Simulation summary

Within LDA, LiO2Sb (P3m1) (under 1 GPa) (remark: doubtful) is found to have a calculated band gap Eg of 0.33 eV.